{"formula": "Sc3GeSe2", "sg": "C2/m", "xc": "r²SCAN", "V/N [Å3/atom]": 20.7}